rev-vdW-DF2 with HSE06 band edges gives a cobalt interstitial in ordered Ga0.5Al0.5Sb (No. 115) (ordered alloy, elemental reference states for all atomic chemical potentials) (remark: a lower state may be missing; not checked against measurements) a defect formation energy E^f for a mid-gap Fermi level of 2.03 eV and a q minimizing the formation energy E_f(q) at E_F = E_g/2 above the VBM of 1 e.
DFT (r2SCAN) predicts that an O atom (bonded to 1 In and 3 Zn; 3.53 Å from the defect) at interstitial H (charge -1; as a hydroxyl; nearest metals In at 2.4 Å, In at 2.5 Å, Zn at 2.6 Å, Zn at 2.8 Å and In at 3.0 Å) in amorphous In-Zn-O with In:Zn = 1:3 (remark: such values missed their lab check; a learned potential made the glass; it may ionize in a larger cell; metals trap two of the electrons, and in HSE06 such forms are almost never as stable as charge +1) has a C_Q (e²qQ/h) of ¹⁷O of -2.01 MHz and an asymmetry parameter of the nuclear quadrupole interaction of 0.42.